{"formula": "CaMgZn2Al", "sg": "I-4m2, no. 119", "xc": "HSE06", "remark": "doubtful: it includes the strain energy of another functional's geometry", "formation enthalpy [eV per atom]": -0.19}
{"formula": "NbCoIrSi2", "sg": "I-4m2, no. 119", "xc": "WC", "electronic DOS in a window of about ±0.2 eV centered on the Fermi energy [states/eV per atom]": 0.453}
{"formula": "MgAl2SnO6", "sg": "R3, no. 146", "xc": "MACE-MPA-0 (machine-learned potential)", "second-order elastic constant C44 [GPa]": 83.71, "Poisson's ratio (Hill)": 0.273, "vL (polycrystal) [km/s]": 7.939, "polycrystalline transverse sound velocity [km/s]": 4.434, "θD^el [K]": 680.4}
{"formula": "BaZnAsH", "sg": "P3m1, no. 156", "xc": "r2SCAN", "me* [m_e]": 0.19}
{"formula": "Ca3SnSe4", "sg": "P4/mmm, no. 123", "case": "-2.4% biaxial (001) strain at constant perpendicular cell length", "xc": "HSEsol", "computed band gap [eV]": 0.35}
{"formula": "PbCdS2", "sg": "P3m1, no. 156", "xc": "LDA+SOC", "computed direct band gap [eV]": 1.229}
{"formula": "SnGe3Si6", "sg": "I-4m2", "case": "-1% uniaxial strain along [110]", "xc": "r2SCAN", "remark": "without LO-TO splitting", "highest Γ-point phonon frequency [cm⁻¹]": 474}
{"formula": "Sb4Te4SeS3", "sg": "P1, no. 1", "xc": "PBEsol", "G_VRH [GPa]": 11.95, "E_Hill [GPa]": 30.53, "highest phonon frequency at q = 0 for the cell used in the calculation [cm⁻¹]": 311.9, "mixing enthalpy with respect to C2/m SbTeSe and C2/m SbTeS [meV per atom]": 1.824, "Poisson's ratio (Hill)": 0.278, "vL (polycrystal) [km/s]": 2.603}
{"formula": "Ti2MoSi", "sg": "Ama2, no. 40", "xc": "HSEsol", "computed band gap [eV]": 0.00}
{"formula": "chalcopyrite CuBS2", "case": "biaxial ε∥ = +3%, (110) plane", "xc": "r2SCAN", "remark": "without LO-TO splitting", "highest Γ-point phonon frequency [cm⁻¹]": 636}
{"formula": "Rb2AuBr", "sg": "Cmcm, no. 63", "case": "in the unit cell of Rb2AuCl", "xc": "HSE06", "⟨dNN⟩ [Å]": 3.264, "mean Br-site bond distance (CN = 6) [Å]": 3.394}
{"formula": "Cd2SnSiAs4", "sg": "I-42m, no. 121", "case": "+2.4% [100] uniaxial strain", "xc": "r2SCAN+SOC", "electronic DOS in a window of about ±0.2 eV centered on the Fermi energy [states/eV per atom]": 0.049}
{"formula": "LaBiAl2O6", "sg": "R3, no. 146", "case": "biaxial ε∥ = +3%, (0001) plane", "xc": "HSE06", "computed direct band gap [eV]": 4.490}
{"formula": "CdZn7S5Se3", "sg": "P3m1", "xc": "AM05", "remark": "doubtful: it includes the strain energy of another functional's geometry", "formation enthalpy [eV per atom]": -0.68}
{"formula": "ScCu2GaO4", "sg": "P-3m1, no. 164", "case": "biaxial ε∥ = +1.5%, (0001) plane", "xc": "RS-DDH", "computed band gap [eV]": 2.43}
{"formula": "Ta5VC6", "sg": "P-3m1", "xc": "r2SCAN", "V/N [A^3/atom]": 10.8}